## gaseous GaMe2(dmae), name: (2-dimethylaminoethoxo)dimethylgallium
ωB97X-D3(BJ) results
smallest C-Ga-O angle: 113 degrees
largest C-Ga-O angle: 115 degrees
N-Ga-O angle: 86 degrees